compound & case & functional & germanium-73 quadrupole coupling constant (QCC) [MHz] & net unpaired spin inside the atomic Voronoi polyhedron [electrons] \\
\hline
argutite (GeO2) & oxygen-site nitrogen (N_{O}), charge 0, spin 1/2, about C2v symmetry, nucleus: Ge with 5 O at 1.88 to 1.89 Å and 1 N at 1.93 Å, 1.93 Å from the atom with the most spin & DD-PBE0 on HSE06 geometries & -15.2 & -0.007 \\